DFT results

formula & symmetry & system & theory & remark & result \\
\hline
polar orthorhombic (Pca21) ZrO2 with Zn on 3.12% of the cation sites and W on 3.12% of the cation sites & - & stress-free, one quasi-random Zr30ZnWO64 cell, uniform polarization reversal through the tetragonal structure & HSE06 on r2SCAN+rVV10 geometries & - & calculated band gap (at the transition state) 4.16 eV \\
luzonite Ga3AlAs4 & P-43m & interstitial Pd, an ordered alloy, in the growth that favours it most, with chemical potentials relative to the elements of -0.75 eV for Pd & r2SCAN with HSE06 band edges & a lower state may be missing; not checked against measurements & formation energy with Fermi level at valence band top (charge +1) 1.84 eV; formation energy with Fermi level at valence band top (charge 0) 1.94 eV; formation energy with Fermi level in mid gap 1.94 eV \\
cubic diamond (C) & - & Hg_C, charge +1, spin 3/2, about Td symmetry, nucleus: C with 4 C at 1.52 to 1.55 Å, 2.27 Å from the atom with the most spin, mean of 12 alike & r2SCAN on HSE06 geometries & - & net spin on the atom (in its Voronoi cell) 0.038 electrons \\
reaction Mo(cyclo[C(CH2)CHCHCHCHCH])(PhMe)* → Mo(PhMe)* + cyclo[C(CH2)CHCHCHCHCH]* on Mo(110) & - & - & RPBE//rev-vdW-DF2 & an adsorbate's ring lies on the surface, and has nearly left its metal & activation barrier from the adsorbed reactant 0.52 eV \\
In-Ga-Zn oxide (amorphous, 1:4:1 metal atomic ratio) & - & O atom (neighbours Ga at 1.92 Å (which has 4 O), Zn at 1.95 Å (4 O), Ga at 2.00 Å (5 O), Ga at 2.01 Å (4 O); 2.87 Å from the defect) at an O vacancy (charge 0; the missing O was bonded to 2 Ga; nearest metals Ga at 1.7 Å, Ga at 1.7 Å, Zn at 2.7 Å, Ga at 2.9 Å and Zn at 3.1 Å) & LAK on r2SCAN geometries & such values missed their lab check; a learned potential made the glass & quadrupole coupling C_Q of ¹⁷O -1.92 MHz; field-gradient asymmetry η 0.23 \\
MgZnO2 & Pmc21 & Mn on Mg's site, an ordered alloy & r2SCAN meta-GGA & - & distance from the Mn atom to its nearest neighbour, O (charge +3) 1.72 Å; displacement of the Mn atom from the lattice site (charge +3) 0.01 Å; distance from the Mn atom to its nearest neighbour, O (charge +2) 1.79 Å; displacement of the Mn atom from the lattice site (charge +2) 0.05 Å; distance from the Mn atom to its nearest neighbour, O (charge +1) 1.89 Å; displacement of the Mn atom from the lattice site (charge +1) 0.06 Å \\
Ir(111) surface carrying 7.9 adsorbed oxygen atoms per nm², with no termination before adsorption & - & in-plane supercell area: 0.76 nm2 & r2SCAN+rVV10 & - & mean Bader charge before the modification (surface Ir bonded to 1 O of the added atoms) -0.07 e; mean Bader charge after the modification (surface Ir bonded to 1 O of the added atoms) 0.25 e; mean length of the intact back bonds to Ir before the modification (surface Ir bonded to 1 O of the added atoms) 2.699 Å; mean length of the intact back bonds to Ir after the modification (surface Ir bonded to 1 O of the added atoms) 2.714 Å \\
V_Ge near the interface of SiO2 on a strain-relaxed Si0.25Ge0.75(001) substrate & - & 6.1 Å into Si0.25Ge0.75 from interface no. 2, site having 3 Ge and 1 Si atoms as bonding partners & HSE06 hybrid DFT & one site in one model; this method missed its lab check & vertical level above valence band of Si0.25Ge0.75 (charge 0 to -1) 0.37 eV; relaxation energy after the vertical transition (charge 0 to -1) 0.19 eV; vertical level above valence band of Si0.25Ge0.75 (charge -1 to 0) 0.03 eV; relaxation energy after the vertical transition (charge -1 to 0) 0.15 eV; mass-weighted displacement ΔQ between the charge states (0/-1) 7.4 amu^½ Å \\
Si-N bond breaking by aqueous N(CH3)4⁺/OH⁻ etchant in the Si nitride model cluster Si(NH2)F2-NHSiH3 & - & 3 additional explicit water molecules, 1 M preassociated etchant, associative pathway & PBE0-D3(BJ)/SMD//B3LYP-D4 & this method missed its lab check & Gibbs energy of the reactant complex relative to the separated reactants (25 °C) 23.6 kJ/mol; Gibbs energy of the first intermediate relative to the separated reactants (adduct, 25 °C) -43.2 kJ/mol; Gibbs energy of the second transition state relative to the separated reactants (H transfer, 25 °C) 5.8 kJ/mol; Gibbs energy of the second intermediate relative to the separated reactants (adduct, 25 °C) 4.8 kJ/mol; Gibbs energy of the product complex relative to the separated reactants (25 °C) -64.3 kJ/mol \\
planar-constrained hexagonal h-AlN with 8.33% of the cations replaced by Mg and 8.33% by Hf & - & in-plane cell vectors of the wurtzite phase's (0001) plane scaled by -2% biaxial strain, one special quasi-random Al40Mg4Hf4N48 cell & DFT-LDA & not checked against measurements & lattice constant a 3.092 Å; lattice constant c 4.526 Å \\
amorphous Ga-Zn oxide (Ga:Zn = 1:2) & - & Zn atom (neighbours O at 1.85, 1.86 and 2.00 Å; nearest metal Zn at 2.87 Å; 4.52 Å from the defect) at an O vacancy holding one H (charge 0; as H on metal; the missing O was bonded to 1 Ga and 2 Zn; nearest metals Zn at 1.7 Å, Ga at 1.9 Å, Zn at 2.3 Å, Zn at 3.2 Å and Zn at 3.4 Å) & LAK on r2SCAN geometries & a learned potential made the glass; it may ionize in a larger cell; this form is never the stable one in HSE06 & net s spin on the atom (in its PAW sphere) 0.004 electrons; net p spin on the atom (in its PAW sphere) 0.002 electrons; net d spin on the atom (in its PAW sphere) 0.000 electrons \\
the aqueous cleavage of the Si-F bond of Si(OH)3-F by water & - & no further explicit waters, etchant at 1 mol/L, associative path & r2SCAN-D4/SMD//B3LYP-D4 & this method missed its lab check; in ωB97M-V/SMD it lies below a neighboring minimum, so is no barrier from that side & Gibbs energy of the first transition state relative to the separated reactants (Si-O forms, 25 °C) 33.9 kJ/mol \\
InGaZnO4 & P2/m, no. 10 & W_Ga, Ga and Zn ordered in rows, charge +2, spin 1/2, about Cs symmetry, nucleus: O with 1 W at 1.93 Å and 3 In at 2.29 to 2.32 Å, 1.93 Å from the atom with the most spin & r2SCAN on HSE06 geometries & sensitive to the k-mesh; in a test radical the isotropic part was over 25% off the all-electron value & isotropic ¹⁷O hyperfine coupling a -8.42 MHz; axial ¹⁷O hyperfine coupling b (A∥ = a + 2b) -8.57 MHz \\
Al3Sc & Pm-3m & Ga on Al's site at the coherent twin boundary on (111), a mirror twin & r2SCAN (VASP) & not checked against measurements & segregation energy (on the site nearest the fault plane, negative if bound) -0.039 eV \\
Ta2C & P-3m1 & Au migration by the interstitial mechanism & optB86b-vdW on r2SCAN geometries & not checked against measurements & migration barrier (within the (001) plane) 3.45 eV; upper bound on the migration barrier (in all three dimensions) 4.65 eV; solution energy at the highest saddle (against bulk Au) 10.06 eV \\
short-circuited Pt/PbTiO3/Pt heterostructure (tetragonal P4mm film, all layers (001)-oriented) & - & film of 17 cation planes ending in PbO, fcc Pt taking the film's in-plane lattice, abrupt single-domain model, one complete Ba layer replacing the outermost cations at the top interface, top interface at the head of P, planes counted from the tail-end interface & r2SCAN+rVV10 & not checked against measurements & out-of-plane polar cation-anion offset in cation plane 13 0.34 Å; out-of-plane polar cation-anion offset in cation plane 14 0.26 Å; out-of-plane polar cation-anion offset in cation plane 15 0.35 Å; out-of-plane polar cation-anion offset in cation plane 16 0.24 Å; out-of-plane polar cation-anion offset in cation plane 17 0.50 Å \\
Zn-Ti co-doped wurtzite Al0.75Sc0.25N with 8.33% Zn and 8.33% Ti on the cation sites & - & σ = 0, Al28Sc12Ti4Zn4N48 SQS (one configuration), homogeneous P reversal, wurtzite → h-BN-like → inverted wurtzite & DFT-LDA & the same calculation in r2SCAN+rVV10 missed its lab check; real films switch at far lower fields & intrinsic coercive field from the path's steepest slope (forward) 7.6 MV/cm; intrinsic coercive field from the path's steepest slope (backward) 6.9 MV/cm \\
the reaction RuCl4* → RuCl3* + Cl* on Ru(0001) precovered with 7.9 NH per nm² & - & 1.02 nm² cell & harmonic transition-state theory on r2SCAN+rVV10//rev-vdW-DF2 & the same calculation in rev-vdW-DF2 missed its lab check on clean surfaces' barriers; no saddle, and the path may rise further; may be too fast, as any rise to the separated fragments isn't counted; may be bound too weakly, as this method favours another spin & log10 of the forward rate constant in s⁻¹ (200 °C) 11.1; log10 of the forward rate constant in s⁻¹ (300 °C) 11.5; log10 of the forward rate constant in s⁻¹ (400 °C) 11.7; log10 of the reaction probability per collision from the gas (300 °C, if the layer doesn't block it) 0.0 \\
reaction Al(dmap)Cl* → AlCl* + dmap* on Al-terminated Ni2Al3(10-11) & - & dmap: 1-dimethylamino-2-propoxide & optB88-vdW//rev-vdW-DF2 & the same calculation in rev-vdW-DF2 missed its lab check; DFT didn't follow the whole path & activation barrier from the adsorbed reactant 1.24 eV \\
TaN & P-62m & C trapped at a vacancy of N, C next to 5 Ta, including the vacancy's formation, C taken from CH4 with release of H2, removed N referred to the pure element & r2SCAN meta-GGA & not checked against measurements & solution energy (without zero-point energy) 2.61 eV; solution energy (with zero-point energy) 2.07 eV \\
Cl–Si(111) (one Si–Cl bond per top-layer atom) & - & F atom (bonded to Si of the surface; F-surface Si 1.60 Å) of reacted ClF3 (split into Cl (on Si), 2 × F (on Si) and Cl2FSi (with Cl2Si from the slab, with no bond to the surface)), surface coverage 0.87 nm⁻² & HSE06 ΔSCF on r2SCAN+rVV10 geometries & not checked against measurements; other products may be lower & core-level F 1s binding-energy shift (relative to F bonded to Cl in gaseous ClF3, a mean over 3 such atoms) -2.26 eV \\
amorphous oxide of Ga and Zn in the atomic ratio 5:1 & - & Ga atom (bonded to 4 O; 2.03 Å from the defect) at an O vacancy (charge +2; the missing O was bonded to 3 Ga; nearest metals Ga at 2.0 Å, Ga at 2.2 Å, Ga at 2.2 Å, Ga at 3.1 Å and Ga at 3.6 Å) & r2SCAN meta-GGA & not checked against measurements; a learned potential made the glass; without the cell's charged background, about 0.2 eV higher per unit of positive charge; with the core hole its sign may differ & initial-state Ga 1s binding-energy shift (relative to its element's mean in the defect-free film) 0.20 eV; initial-state Ga 1s binding-energy shift (relative to the same atom without the defect) 0.48 eV \\
In-Ga-Zn oxide (amorphous, 3:2:1 metal atomic ratio) & - & O atom (bonded to 3 In and 1 Ga at 2.02 to 2.35 Å), defect-free, melt-quenched sample 5 & r2SCAN meta-GGA & such values missed their lab check; a learned potential made the glass; the sign means little, as η is near 1 & quadrupole coupling C_Q of ¹⁷O 3.13 MHz; field-gradient asymmetry η 0.97 \\
amorphous Ta2O5 sandwiched between TiN(001) electrodes & - & Ta atom (bonded to 5 O at 1.94 to 2.23 Å and 1 N at 2.01 Å; 2.1 Å into the amorphous Ta2O5 from the electrode's outer plane) in a stack & r2SCAN ΔSCF & atoms' shifts narrowly missed their lab check; one small model of the interface; a final state screened by an electron from the metal, up to 1 eV under the poorly screened one; the oxide's binding energies are probably too high & difference of the Ta 4f binding energy from that of gaseous TaF5 (the solid's counted from the Fermi level, and the gas's from the vacuum level) -10.77 eV \\
glassy SiO2 of low density & - & one NO molecule, bottleneck of one cell, d(center–nearest atom) = 3.44 Å in the unperturbed host, guest–host d_min = 3.07 Å for O···O & PBE0-D3(BJ) on r2SCAN+rVV10 geometries & not checked against measurements; the glass is a bond-switching model; the search can miss sites where the gas takes an electron or reacts; what the saddle joins is unconfirmed; the top is approximate, as no saddle converged & barrier to permeation (highest point of the easiest path through the glass, relative to the free gas) -0.18 eV; barrier to diffusion (highest point of the easiest path through the glass, relative to the lowest site) 0.12 eV \\
the reaction RhO(acac)* → Rh(acac)* + O* on Rh(100) & - & acac: acetylacetonate & harmonic transition-state theory on optB88-vdW//rev-vdW-DF2 & the same calculation in rev-vdW-DF2 missed its lab check on barriers & log10 of the forward rate constant in s⁻¹ (200 °C) 6.9; log10 of the forward rate constant in s⁻¹ (300 °C) 8.0; log10 of the forward rate constant in s⁻¹ (400 °C) 8.7; log10 of the backward rate constant in s⁻¹ (300 °C, per site at unit coverages) 8.1 \\
amorphous In-Ga-Zn oxide (In:Ga:Zn = 4:2:3) & - & O atom (bonded to 4 In; 2.92 Å from the defect) at an O vacancy (charge 0; the missing O was bonded to 2 In and 1 Zn; nearest metals In at 1.8 Å, Zn at 2.0 Å, In at 2.1 Å, In at 3.5 Å and Ga at 3.5 Å) & HSE06 on r2SCAN geometries & such values missed their lab check; a learned potential made the glass & quadrupole coupling C_Q of ¹⁷O 2.00 MHz \\
silicon dangling bond back-bonded to three silicon atoms near the interface of SiO2 with Si(001) & - & 0.7 Å into the Si from interface 2, total charge 0, reaction: Si-H + H2O → Si-OH + H2 & r2SCAN meta-GGA & one path at one site in one model; not checked against measurements & energy of the initial state relative to the neutral passivated site alone and H2O in the gas -0.24 eV; energy of the transition state relative to the neutral passivated site alone and H2O in the gas 1.41 eV; energy of the final state relative to the neutral passivated site alone and H2O in the gas -0.43 eV \\
monoclinic HfO2 & P21/c, no. 14 & Sn_Hf-Ca_Hf pair, charge -1, spin 1/2, about C1 symmetry, nucleus: Hf with 7 O at 2.04 to 2.21 Å, 3.14 Å from the atom with the most spin & HSE06 hybrid DFT & this charge is never the stable one; the isotropic part lacks core polarization & principal ¹⁷⁷Hf hyperfine value (smallest in size) -8.16 MHz; principal ¹⁷⁷Hf hyperfine value (middle in size) -8.54 MHz; principal ¹⁷⁷Hf hyperfine value (largest in size) -9.64 MHz \\
the reaction NbF5* → NbF4* + F* on Si-terminated NbSi2(10-12) precovered with 6.5 CH3 per nm² & - & 1.53 nm² cell & harmonic transition-state theory on r2SCAN+rVV10//rev-vdW-DF2 & the same calculation in rev-vdW-DF2 missed its lab check on clean surfaces' barriers; the surface itself rearranges; the layer rearranges into a higher form than its reference, and a lower one may exist; may include a further rebuilding of the surface; only an estimate, as no saddle converged; may be too fast, as any rise to the separated fragments isn't counted & log10 of the reaction probability per collision from the gas (300 °C, if the layer doesn't block it) -9.6 \\
bare tetragonal SrTiO3(001), SrO-ended & - & ordered monolayer of the carboxylic acid C7H6O2 (R-COOH → RCOO* + H*, R = phenyl, H* on a surface anion), 3-molecule cell, 4.95 molecules/nm² & rev-vdW-DF2 & this kind of calculation missed its lab check; such changes were mostly too negative & change in work function on coating (the step in the vacuum level, with no band bending) 1.62 eV \\
fluorinated rutile-phase SnO2(110) carrying 4.7 on-top F and 4.7 bridging F per nm² & - & etch step *SnF2 + HCl(g) → *SnF2-Cl + H (on 1 O) (HCl splitting its H-Cl bond), initial Sn coordination: O at 2.02, O at 2.02, O at 2.03, O at 2.03, F at 2.08, F at 2.08 Å, lateral cell area 1.29 nm² & HSE06-D3(BJ)//r2SCAN+rVV10 & not checked against measurements; may be too low, as electrons may enter the slab's coarsely sampled conduction band; sensitive to the slab's thickness & adsorption energy before reaction (negative if bound) -0.33 eV \\